{"compound": "amorphous multicomponent oxide with In, Ga and Zn cations in a mole ratio of 5:1:6", "system": "O atom (bonded to 1 In and 3 Zn; 2.79 Å from the defect) at an O vacancy holding two H (charge 0; as two H on metals; the missing O was bonded to 1 In, 1 Ga and 1 Zn; nearest metals Zn at 1.9 Å, Ga at 1.9 Å, In at 2.3 Å, Zn at 3.4 Å and Zn at 3.5 Å)", "method": "LAK on r²SCAN geometries", "remark": "such values missed their lab check; a learned potential made the glass", "quadrupole coupling C_Q of ¹⁷O [MHz]": 1.87}
{"compound": "dissociation of Ta(CH3CH(CH2)CH3)F4* into Ta(CH3C(CH2)CH3)F4* and H* on Al-terminated Al3Ta(110)", "method": "rev-vdW-DF2", "remark": "this method missed its lab check; the barrier may be too low, as DFT didn't follow the whole path", "activation barrier from the adsorbed reactant [eV]": 0.51}
{"compound": "perovskite SrTiO3 with 5 Ba for Sr in 8 formula units", "system": "one quasi-random cell, stress-free, space group Cm, pseudocubic axes a ≤ b ≤ c", "method": "r²SCAN+rVV10", "remark": "not checked against measurements; omits the quantum motion that keeps real SrTiO3 non-polar; includes local shifts around the defects", "mean polar displacement of Ti along a [Å]": 0.084, "mean polar displacement of Ti along b [Å]": 0.085, "mean polar displacement of Ti along c [Å]": 0.085}
{"compound": "two H at a single O vacancy site in amorphous In Zn oxide with In and Zn in the atomic ratio 1:5", "system": "mean over sites", "method": "DD-PBE0", "remark": "a learned potential made the glass; not checked against measurements", "reaction energy per H of filling the vacancy from H2 gas (negative if favourable) (charge 0 when empty and 0 when filled, Fermi level at the conduction band minimum) [eV]": -0.01, "reaction energy per H of filling the vacancy from H2 gas (negative if favourable) (charge +2 when empty and 0 when filled, Fermi level at the conduction band minimum) [eV]": -0.18}
{"compound": "an isolated pair of neutral Be and Sr atoms", "system": "lowest electronic state found, classical scattering by the repulsive part of the potential, by centre-of-mass energy", "method": "scalar-relativistic PBE0", "remark": "not checked against measurements", "momentum-transfer cross section (at 100 eV) [Å²]": 2.42, "momentum-transfer cross section (at 300 eV) [Å²]": 1.22, "momentum-transfer cross section (at 1000 eV) [Å²]": 0.516, "momentum-transfer cross section (at 3000 eV) [Å²]": 0.199}
{"compound": "thermal ALD of RuAl on Al-terminated RuAl(100) from Ru(tmm)(CO)3, then Al(CH3)3, then H2", "system": "doses: 10 Pa for 2 s then 100 Pa for 10 s then 100 Pa for 10 s, with 5 s purges, tmm: trimethylenemethane", "method": "a mean-field microkinetic model on r²SCAN+rVV10//rev-vdW-DF2 (worse than guessing on published processes)", "remark": "this model missed its lab check; growth from the precursor alone may be false; the model has no sink for the precursor's carbon, so any that stays limits growth; the cycles deposit an excess of the co-reactant's metal, off the film's composition, with solid C favoured; the co-reactant alone keeps depositing its own metal", "net Al growth per cycle (400 °C) [atoms/nm²]": 66, "net Ru growth per cycle (400 °C) [atoms/nm²]": 0.79}
{"compound": "W(110) (clean surface)", "system": "reaction HfCl4 → HfCl3* + Cl* at a full inhibitor layer of benzotriazole (bound by benzotriazole → C6H5N3*; 2.0 per nm²), less one molecule per cell,, 1.48 nm² cell", "method": "rev-vdW-DF2//r²SCAN+rVV10", "remark": "not checked against measurements", "transition-state energy (relative to the separated reactants) [eV]": -2.45, "activation barrier (from the adsorbed state) [eV]": 0.42, "shift of the transition-state energy by the inhibitor (inhibited less uninhibited surface, each at its best site) [eV]": 0.16, "reaction energy (from the separated reactants to the adsorbed products) [eV]": -2.47}
{"compound": "N3 Nb4", "space_group": "I4/mmm", "system": "vacancy-mediated migration of Ru, on Nb's site, paired with a vacancy of Nb", "method": "PBEsol on r²SCAN geometries", "remark": "not checked against measurements; activation energies built on it missed their lab check", "migration barrier (within the (001) plane) [eV]": 3.20, "upper bound on the migration barrier (in all three dimensions) [eV]": 4.11, "top of the highest hop in which the guest moves (above the lowest guest-vacancy pair) [eV]": 2.42}
{"compound": "all-amorphous HfO2-on-SiO2 stack", "system": "model's 14 Hf atoms bonded to seven O in the amorphous HfO2 in a stack", "method": "PBEsol on HSE06 geometries", "remark": "atoms' shifts narrowly missed their lab check; one small model of the interface; the frozen core made Hf's shifts 21% too large in test molecules", "mean initial-state Hf 4f binding-energy shift (relative to the mean line inside the amorphous HfO2) [eV]": 0.02, "lowest initial-state Hf 4f binding-energy shift (relative to the mean line inside the amorphous HfO2) [eV]": -0.40, "highest initial-state Hf 4f binding-energy shift (relative to the mean line inside the amorphous HfO2) [eV]": 0.52}
{"compound": "H* on Ru(0001) with 5.9 pre-adsorbed O* per nm²", "system": "1.02 nm² cell", "method": "optB88-vdW//rev-vdW-DF2", "remark": "the same calculation in rev-vdW-DF2 missed its lab check on clean surfaces", "formation energy (against H2(g)) [eV]": -0.24, "change in adsorption energy from the clean surface (positive if weaker) [eV]": 0.31}
{"compound": "pristine TiN(100)", "system": "reaction Ru(tmm)(CO)3 → Ru(tmm)(CO)2* + CO* (Ru(tmm)(CO)3 = tricarbonyl(trimethylenemethane)ruthenium) at a full inhibitor layer of pyridine (bound by pyridine → C5H4N* + ½ H2; 4.5 per nm²), 1.78 nm² cell, gas at 10 Pa", "method": "transition-state theory on optB88-vdW//r²SCAN+rVV10", "remark": "not checked against measurements; an unconfirmed saddle; its electronic state is in doubt; the top may be a constrained point on the way into the layer; with estimated vibrations", "Arrhenius activation energy of the reaction from the adsorbed state (250 °C) [eV]": 1.64, "log10 of the rate constant of the reaction from the adsorbed state in s⁻¹ (250 °C)": -4.5, "log10 of the reverse rate constant in s⁻¹ (250 °C)": 7.8, "log10 of the forward rate per site in s⁻¹, ignoring the reverse reaction (250 °C)": -13.8}
{"compound": "Pt", "space_group": "Fm-3m", "system": "substrate-free layer, 1.13 nm thick, parallel to the (111) plane, 5 atomic layers, 300 K, current along [10-1]", "method": "RPBE on rescaled PBEsol geometries", "remark": "not checked against measurements", "ballistic conductance per width (Fermi level shifted by -0.2 eV) [G₀/nm]": 25.8, "ballistic conductance per width (Fermi level shifted by -0.1 eV) [G₀/nm]": 28.4, "ballistic conductance per width (Fermi level shifted by +0.1 eV) [G₀/nm]": 21.9, "ballistic conductance per width (Fermi level shifted by +0.2 eV) [G₀/nm]": 19.4}